| Crystal | Functional | Remark | Result |
|---|---|---|---|
| bond scission of adsorbed HCOOH that gives CHOH* and O* on molybdenum (321) | harmonic transition-state theory on RPBE//rev-vdW-DF2 | - | log10(k1/s⁻¹), forward step, T = 200 °C 3.6; log10(k1/s⁻¹), forward step, T = 300 °C 5.2; log10(k1/s⁻¹), forward step, T = 400 °C 6.3; log10 of the reverse rate constant in s⁻¹ at 300 °C, per site at unit coverages -1.7; log10 of the reaction probability per incident gas molecule at 300 °C -3.0 |
| the reaction cyclo[C(CH2CH3)(O)CHCHCHCH]* → CH3CH2C(O)CHCHCHCH* on Ru(0001) | harmonic transition-state theory on rev-vdW-DF2 | this method missed its lab check on barriers | log10(k1/s⁻¹), forward step, T = 200 °C 7.1; log10(k1/s⁻¹), forward step, T = 300 °C 8.1; log10(k1/s⁻¹), forward step, T = 400 °C 8.9; log10(k_rev/s⁻¹) at 300 °C 1.7 |